Crystal  Space group  System  Method  Remark  Result
interstitially incorporated C close to where the Al₂O₃ film meets the 4H-SiC(0001) substrate  -  1.0 Å into the amorphous Al2O3 from interface 1, the Si face, (0001), of 4H-SiC against Al2O3, bonded to 1 O + 1 Si at charge +2, bonded to 1 Al + 1 H + 1 O + 1 Si at charge -2, Fermi level at the VBM of 4H-SiC, against graphite  HSE06  one site in one model; includes a wider rearrangement of the stack; not checked against measurements  formation energy (charge +2) 1.51 eV; formation energy (charge +1) 2.61 eV; formation energy (charge 0) 4.19 eV
amorphous In-Ga-Zn oxide (In:Ga:Zn = 3:1:1)  -  O atom (bonded to 1 In and 2 Ga at 1.84 to 2.22 Å), defect-free, quenched sample 8  r2SCAN  such values missed their lab check; a learned potential made the glass  quadrupole coupling C_Q of ¹⁷O 4.51 MHz; field-gradient asymmetry η 0.60
Si(100)-2×1 surface with one OH and one H per dimer and all OH groups aligned on one side of the row  -  reaction O-H* + O-SiH(NMe2)2* → (O)2SiH(NMe2)* + HNMe2 (later ligand exchange; following O-H* + SiH(NMe2)3 → O-SiH(NMe2)2* + HNMe2; the grafted Si is bonded to one O of the surface), calculated in a cell of 1.18 square nanometers  HSE06-D3(BJ)//r2SCAN+rVV10 with a ωB97M-V cluster correction  not checked against measurements; may be largely strain  reaction energy (to the separated products) 0.32 eV; reaction energy (to the adsorbed products, before desorption) -0.03 eV; desorption energy of the gaseous product 0.35 eV
tert-butyl-cation channel of electron-impact ionization of gaseous Sb(tBu)Cl₂, e⁻ + Sb(tBu)Cl₂ → SbCl₂ + (CH3)3C⁺ + 2 e⁻  -  -  CCSD(T)//ωB97X-D3(BJ)  not checked against measurements  thermochemical threshold energy at 0 K 9.12 eV
La₂O₃ (0001) (hexagonal, hydroxylated, 10.0 OH/nm²)  -  reaction O-La(C5H5)2* + H2O → O-La(C5H5)(OH)* + CpH (co-reactant's ligand exchange; following O-H* + LaCp3 → O-La(C5H5)2* + CpH; the grafted La is bonded to one O and two OH of the surface), cell cross-section 1.20 nm² parallel to the surface  rev-vdW-DF2//r2SCAN+rVV10  r2SCAN+rVV10 missed its lab check on barriers; the barrier may be largely the molecule's release from another site; the reference surface relaxed to a lower form; the surface rearranged as it relaxed  activation barrier (from the adsorbed state) 0.85 eV; transition-state energy (relative to the separated reactants) -0.06 eV; reverse barrier (from the adsorbed products) 0.36 eV; overall barrier (largest rise from any state to a later one, desorption included) 0.99 eV
H atom transfer from adsorbed CH₃OH to the Al-terminated Ni₂Al₃(101̄1) surface, leaving CH₃O*  -  -  harmonic transition-state theory on r2SCAN+rVV10//rev-vdW-DF2  the same calculation in rev-vdW-DF2 missed its lab check on barriers  log10 of the forward rate constant in s⁻¹ (200 °C) 10.7; log10 of the forward rate constant in s⁻¹ (300 °C) 11.0; log10 of the forward rate constant in s⁻¹ (400 °C) 11.3; log10 of the backward rate constant in s⁻¹ (300 °C, per site at unit coverages) -2.9; log10 of the reaction probability per collision from the gas (300 °C) 0.0
amorphous In-Ga oxide (In:Ga = 1:5)  -  Ga atom (bonded to 5 O; to 4 O without the defect; 3.80 Å from the defect) at an O vacancy (charge +2; the missing O was bonded to 3 Ga; nearest metals Ga at 2.1 Å, Ga at 2.3 Å, Ga at 2.7 Å, Ga at 2.7 Å and Ga at 3.8 Å)  r2SCAN  not checked against measurements; a learned potential made the glass; without the cell's charged background, about 0.2 eV higher per unit of positive charge; with the core hole its sign may differ  initial-state Ga 1s binding-energy shift (relative to its element's mean in the defect-free film) 0.14 eV; initial-state Ga 1s binding-energy shift (relative to the same atom without the defect) -0.25 eV
the reaction MoO2Br2* → MoOBr2* + O* on Si-terminated tetragonal MoSi2(112) precovered with 12.1 O per nm²  -  1.24 nm² cell  harmonic transition-state theory on RPBE//rev-vdW-DF2  the surface itself rearranges; the layer rearranges into a higher form than its reference, and a lower one may exist; it may split as it lands; the layer has a lower arrangement that the search missed; may include a further rebuilding of the surface; only an estimate, as no saddle converged; may be too fast, as any rise to the separated fragments isn't counted  log10 of the forward rate constant in s⁻¹ (200 °C) -5.2; log10 of the forward rate constant in s⁻¹ (300 °C) -2.2; log10 of the forward rate constant in s⁻¹ (400 °C) -0.2
gaseous SnCl(NMe2)  -  name: chloro(dimethylamido)tin  G0W0@ωB97X-D3(BJ)//ωB97X-D3(BJ)  not checked against measurements  binding energy of occupied level 14 (counted from the highest, with levels of like energy grouped) 27.6 eV
α-cristobalite SiO₂(101) with a single-silanol density of 4.9 nm⁻²  -  band of the O-H stretch of weakly hydrogen-bonded OH bonded to Si (2 modes per cell) at the reacting site before the step O-HfCl3* + H2O2 → O-HfCl2(OOH)* + HCl (earlier: HfCl4 binds at O-H and loses Cl as HCl), cell covering 1.6 square nanometres  r2SCAN+rVV10  such values missed their lab check in r2SCAN+rVV10  harmonic wavenumber (intensity-weighted mean) 3780 cm-1; harmonic wavenumber with D in place of H 2754 cm-1
one He atom on free-standing graphene with a trivacancy  -  -  r2SCAN+rVV10  r2SCAN+rVV10 missed its lab check on the few such cases measured; assumes that the spin changes freely  barrier to pass through the sheet from its physisorption well 1.38 eV
a-In-Zn-O (cation ratio In:Zn = 5:1)  -  In atom (bonded to 6 O at 2.10 to 2.33 Å), undefected host, quenched structure no. 7  r2SCAN  such values missed their lab check, which had only other elements; a learned potential made the glass  quadrupole coupling C_Q of ¹¹⁵In -165 MHz; field-gradient asymmetry η 0.38
clean Al(111) single-crystal surface  -  ordered monolayer of the carboxylic acid C12H24O3 (R-COOH → RCOO* + ½ H2, R = 11-hydroxyundecyl), coverage 4.15 molecules nm⁻², 2 per surface cell  BEEF-vdW on rev-vdW-DF2 geometries  not checked against measurements  work function of the uncoated surface 4.27 eV
aluminum nitride  -  lithium–vacancy defect pair (Li_{Al}–V_{N}), charge -2, spin 1/2, about Cs symmetry, nucleus: N with 3 Al at 1.83 Å and 1 Li at 2.02 Å, 4.87 Å from the atom with the most spin  PBEsol on HSE06 geometries  -  isotropic ¹⁴N hyperfine coupling a 3.61 MHz; axial ¹⁴N hyperfine coupling b (A∥ = a + 2b) 0.32 MHz; quadrupole coupling eQVzz/h of ¹⁴N -0.41 MHz; net spin on the atom (in its Voronoi cell) 0.007 electrons
reactant complex of the gas-phase abstraction Rh(EtCp)(cod) + H → Rh(cyclo[CH2CH2CHCHCH2CHCHCH])(EtCp) + H2  -  doublet; cod: 1,5-cyclooctadiene  ωB97M-V//ωB97X-D3(BJ)  not checked against measurements  enthalpy at 298 K relative to the separated reactants 0.6 kJ/mol
α-quartz germanium dioxide  -  nitrogen–hydrogen defect pair (N_{O}–Hᵢ), charge +1, C1 symmetry, atom: the defect's H, with 1 N as neighbours  r2SCAN  -  on-site force constant (stiffest axis, with all other atoms held) 36.5 eV/Å²; on-site force constant (middle axis, with all other atoms held) 4.43 eV/Å²; on-site force constant (softest axis, with all other atoms held) 1.02 eV/Å²; harmonic zero-point energy with H less that with D 83 meV
Sb solute at the Σ7(213̄0)[0001] STGB in hcp Ru  -  solute on the most highly compressed Ru site, 0.61 nm² of boundary per solute atom  r2SCAN  this method missed its lab check  segregation energy from a substitutional site in bulk Ru (negative if bound) -0.71 eV
ZrO₂(1̄11) (monoclinic, clean surface)  -  surface Zr atom (bonded to 6 O, and to 2 Br of the adsorbate; 1.3 Å below the adsorbate-free surface's top heavy atom) beside reacted Br2 (split into Br (on Zr) and Br (on O and Zr)), θ = 0.75 nm⁻²  r2SCAN on r2SCAN+rVV10 geometries  other products may be lower  Bader charge of Zr (ground state) 2.60 e; Bader charge of Zr (with the core hole, counting its charge) 2.60 e
bixbyite indium oxide  Ia3̄  selenium on the oxygen site (Se_{O}), net spin moment: 1 μB for charge +3, 0 μB for charge +2, metastable defect configuration for charge +2  HSE06  it has rearranged away from the named sites; one charge is never the lowest (negative U); such values missed their lab check  relaxation energy (charge +3, from the geometry of charge +2) 1.06 eV; Huang Rhys factor (charge +3, from the geometry of charge +2) 57; effective phonon energy (charge +3, along the +3/+2 configuration coordinate) 16 meV; relaxation energy (charge +2, from the geometry of charge +3) 1.29 eV; Huang Rhys factor (charge +2, from the geometry of charge +3) 67; effective phonon energy (charge +2, along the +3/+2 configuration coordinate) 17 meV
a-InGaZnO (In:Ga:Zn = 10:1:1)  -  In atom (bonded to 5 O; 3.11 Å from the defect) at an O vacancy with one H 2.1 Å away (charge -1; as H on metal; the missing O was bonded to 3 In and 1 Zn; the metals nearest to the vacant site are In at 1.6 Å, In at 1.8 Å, Zn at 2.4 Å, In at 2.8 Å and In at 3.5 Å)  r2SCAN  such values missed their lab check, which had only other elements; a learned potential made the glass; it may ionize in a larger cell; metals trap two of the electrons, and in HSE06 such forms are almost never as stable as charge +1  quadrupole coupling C_Q of ¹¹⁵In 313 MHz; field-gradient asymmetry η 0.51
a-InGaZnO (In:Ga:Zn = 3:2:1)  -  In atom (with a share of the trapped electrons; neighbours O at 2.20, 2.26, 2.28 and 2.36 Å; nearest metal In at 2.95 Å; 1.86 Å from the defect) at an O vacancy holding one H (charge -1; as H on metal; the missing O was bonded to 1 In, 1 Ga and 1 Zn; nearest metals In at 1.9 Å, Ga at 2.0 Å, Zn at 2.4 Å, In at 2.5 Å and Ga at 3.0 Å)  HSE06 ΔSCF on r2SCAN geometries  not checked against measurements; a learned potential made the glass; it may ionize in a larger cell; metals trap two of the electrons, and in HSE06 such forms are almost never as stable as charge +1; includes a lasting rearrangement of the glass; without the cell's charged background, about 0.2 eV higher per unit of positive charge  core-level In 3d binding-energy shift (relative to its element's mean in the defect-free film) -0.46 eV
dissociation of MoO₂Cl₂* into MoOCl₂* and O* on the Si-terminated Mo₃Si(110) surface precovered with 8.9 Si atoms/nm²  -  1.35 nm² of surface per periodic cell  harmonic transition-state theory on rev-vdW-DF2  this method missed its lab check on clean surfaces' barriers; an adsorbed state may be short-lived; may be too fast, as any rise to the separated fragments isn't counted  log10 of the forward rate constant in s⁻¹ (200 °C) 8.0; log10 of the forward rate constant in s⁻¹ (300 °C) 8.8; log10 of the forward rate constant in s⁻¹ (400 °C) 9.4
clean NiAl(110) surface  -  ordered monolayer of the carboxylic acid C12H25NO2 (R-COOH → RCOO* + ½ H2, R = 11-aminoundecyl), coverage 3.46 molecules nm⁻², 2 per surface cell  r2SCAN+rVV10 on rev-vdW-DF2 geometries  this kind of calculation missed its lab check; such changes were mostly too negative  change in work function on coating -2.44 eV
the reaction Cu(P(CH3)3)(acac)* + O* → Cu(P(CH3)3)* + CH3C(O)2CHC(CH3)O* on Cu(111)  -  acac: acetylacetonate  harmonic transition-state theory on r2SCAN+rVV10//rev-vdW-DF2  the same calculation in rev-vdW-DF2 missed its lab check on barriers; the saddle is only one stage's, and another may be higher; DFT didn't follow the whole path  log10 of the forward rate constant in s⁻¹ (200 °C, per site at unit coverages) 3.5; log10 of the forward rate constant in s⁻¹ (300 °C, per site at unit coverages) 4.8; log10 of the forward rate constant in s⁻¹ (400 °C, per site at unit coverages) 5.7; log10 of the backward rate constant in s⁻¹ (300 °C, per site at unit coverages) 11.0